Calculated properties

amorphous Ga2O3, reaction Ga-O + NH3 → Ga-NH2 + H-O of one molecule with one Ga-O bond, at one 1.88 Å bond picked as typical, with the attacked Ga bonded to 4 O, and the leaving O to 3 Ga at angles of 123° and 136° to the bond by rev-vdW-DF2 on r2SCAN+rVV10 geometries (remark: the same calculation in r2SCAN+rVV10 missed its lab check on reaction energies; a learned potential made the glass; other bonds change too; the search is unsure in glasses with a metal; the attacked bond doesn't fully break) -> overall reaction energy from the free gas molecule and guest-free glass to the product (negative if downhill) 0.63 eV
α-Al2O3(0001) surface without adsorbates, band of the antisymmetric C-H stretch of CH3 bonded to Si (5 modes per cell) at the reacting site after the step SiMe3Cl → SiMe3* + Cl*, A_cell = 1.4 nm² by rev-vdW-DF2 (remark: not checked against measurements; other bonds also changed, which the equation doesn't show; the product may have lower forms) -> out-of-plane IR intensity per cell 11 km/mol